{"compound": "HCO adsorbed on Ru(10-15) precovered with 1.8 acac per nm²", "system": "1.69 nm² cell, acac: acetylacetonate", "method": "r2SCAN+rVV10//rev-vdW-DF2", "remark": "the same calculation in rev-vdW-DF2 missed its lab check on clean surfaces; the clean surface's cell may differ in width", "ΔΔE_ads vs. clean surface (positive = weaker binding) [eV]": -0.06}
{"compound": "NH2NH(ad) on an Ir(211) slab preloaded with 1.6 acac ligands per nm²", "system": "1.82 nm² cell, acac: acetylacetonate", "method": "r2SCAN+rVV10//rev-vdW-DF2", "remark": "the same calculation in rev-vdW-DF2 missed its lab check on clean surfaces; the layer rearranges into a higher form than its reference, and a lower one may exist; the layer has a lower arrangement that the search missed; the search may have missed a lower arrangement of the layer; the clean surface's cell may differ in width", "ΔΔE_ads vs. clean surface (positive = weaker binding) [eV]": 0.27}